First-principles data

Compound; Symmetry; Method; Remark; Result
Zr3NiPt2ZnAl2; Amm2, No. 38; r²SCAN; -; "average QTAIM charge of Zr 1.70 e; average QTAIM charge of Ni -2.35 e; average QTAIM charge of Pt -2.61 e; average QTAIM charge of Zn -0.21 e; average QTAIM charge of Al 1.35 e"
Ni6Pt5Ge; Immm, No. 71; r²SCAN; -; "main component Vzz of the EFG tensor at Ge 5.25 ×10²¹ V/m²; EFG asymmetry parameter η at the Ge site 0.00; magnitude of the Ge quadrupole coupling constant 24.9 MHz; max. NQR freq. (Ge) 4.14 MHz"
La8CoNiRh2; Cmmm, No. 65; r²SCAN; -; "400–700 nm absorption cross section per volume of a sphere in water in the small-particle limit 19 μm²/μm³; 700–1350 nm absorption cross section per volume of a sphere in water in the small-particle limit 4.4 μm²/μm³"
Cu3Au12In; P4/mmm, No. 123; r²SCAN; metallic, and in good metals electrons carry most of the heat; "B/G 7.87; longitudinal sound velocity 3.22 km s⁻¹; vt 1.06 km s⁻¹; average sound speed v_avg 1.21 km s⁻¹; T_Debye 140 K; minimal lattice thermal conductivity (k_min) 0.45 W/(m·K)"
BaMg2RhZn; P4/mmm, No. 123; r²SCAN; -; "main component Vzz of the EFG tensor at Ba 0.55 ×10²¹ V/m²; EFG asymmetry parameter η at the Ba site 0.00; magnitude of the Ba quadrupole coupling constant 3.12 MHz; max. NQR freq. (Ba) 1.56 MHz; main component Vzz of the EFG tensor at Mg -3.44 ×10²¹ V/m²; EFG asymmetry parameter η at the Mg site 0.14"
AgCoScF6; P-31c, No. 163; r2SCAN+U; -; "average QTAIM charge of Ag 0.83 e; average QTAIM charge of Co 1.54 e; average QTAIM charge of Sc 2.24 e; average QTAIM charge of F -0.77 e"
CaSb3; C2/m, No. 12; r2SCAN+rVV10; -; "nearest-neighbour spacing d(Sb–Sb) 2.85 angstrom; first-neighbor distance r(Ca–Sb) 3.26 angstrom"
In4Ga3Sn; Pc, No. 7; r²SCAN; -; "main component Vzz of the EFG tensor at Sn -2.45 ×10²¹ V/m²; EFG asymmetry parameter η at the Sn site 0.90"